DFT results

| compound | symmetry | method | mean atomic volume [Å3/atom] |
|---|---|---|---|
| Cu2FeAlO4 | P-31m | rigid-ion Morse (force field) | 10.4 |